Calculated properties

amorphous InGaZnO$_4$ quenched at 270 K/ps, O atom (bonded to 2 Ga and 2 Zn; 2.99 Å from the defect) at interstitial H (charge -1; as a hydroxyl; nearest metals Ga at 2.2 Å, Ga at 2.3 Å, Ga at 2.6 Å, Zn at 2.7 Å and Ga at 2.8 Å); LAK on r2SCAN geometries (remark: such values missed their lab check; a learned potential made the glass; metals trap two of the electrons, and in HSE06 such forms are almost never as stable as charge +1; includes a lasting rearrangement of the glass); NQCC C_Q for ¹⁷O -3.31 MHz
loss of one O atom from adsorbed CH$_2$C(C)C(C)CH$_2$O to the Ru(0001) surface, leaving CH$_2$C(C)C(C)CH$_2$* and O*; r2SCAN+rVV10//rev-vdW-DF2 (remark: the same calculation in rev-vdW-DF2 missed its lab check); activation barrier relative to the adsorbed reactant 0.57 eV
cubic Rh (Fm-3m), O trapped at a vacancy; PBEsol on rescaled r2SCAN geometries (remark: not checked against measurements); common logarithm of the vacancy content per matrix atom that puts half of the O in O–vacancy complexes at 100 °C -25.8; common logarithm of the vacancy content per matrix atom that puts half of the O in O–vacancy complexes at 400 °C -14.7; common logarithm of the vacancy content per matrix atom that puts half of the O in O–vacancy complexes at 800 °C -9.6
(Zn, Hf)-codoped w-GaN with Zn on 4.17% and Hf on 4.17% of cation sites, fully relaxed Ga$_{44}$Zn$_2$Hf$_2$N$_{48}$ supercell, one special quasi-random structure; r2SCAN+rVV10 (remark: not checked against measurements); unit-cell dimension a 3.196 Å; c-axis lattice parameter 5.188 Å
H adsorbed on the Si-terminated (112) surface of tetragonal MoSi$_2$ with 3.2 preadsorbed Cl atoms per nm², surface cell area 1.24 nm²; RPBE//rev-vdW-DF2 (remark: the same calculation in rev-vdW-DF2 missed its lab check on clean surfaces); H$_2$(g)-referenced formation energy -0.21 eV; weakening of adsorption relative to the clean surface (positive if weaker) 0.26 eV
hcp Pb (P6$_3$/mmc), r2SCAN-optimized geometry; LAK + Boltzmann transport with a constant mean free path (remark: the same calculation in r2SCAN missed its lab check; a component's sign depends on the scattering that is assumed); ordinary Hall coefficient for B ∥ a and ω$_{cτ}$ ≪ 1 at 295 K (R$_H$ < 0 for electrons) 0.177 ×10⁻¹⁰ m³/C; ordinary weak-field Hall coefficient at 295 K with the field along the c axis (negative for electron-like carriers) 0.870 ×10⁻¹⁰ m³/C; orientationally averaged weak-field ordinary Hall coefficient at 295 K 0.408 ×10⁻¹⁰ m³/C
the reaction cyclo[CH2CH2CH2CH2CH2CH]* → cyclo[CH2CH2CH2CH2CHCH]* + H* on Ni(111); harmonic transition-state theory on optB88-vdW//rev-vdW-DF2 (remark: the same calculation in rev-vdW-DF2 missed its lab check on barriers); base-10 logarithm of the forward reaction rate constant in s⁻¹ at 200 °C 8.3; base-10 logarithm of the forward reaction rate constant in s⁻¹ at 300 °C 9.1; base-10 logarithm of the forward reaction rate constant in s⁻¹ at 400 °C 9.7; lg(k$_{rev}$/s⁻¹) at 300 °C, site-normalised, unit coverages 6.2
vacant O site near the interface of (001)-oriented monoclinic HfO$_2$ on amorphous SiO$_2$, depth 3.4 Å into m-HfO$_2$ measured from interface 1, 3 Hf neighbours; hybrid DFT (HSE06) (remark: one site in one model); total spin magnetization in charge state -2 0.00 μB; d$_{min}$(Hf–Hf) across the vacancy, q = -2 3.14 Å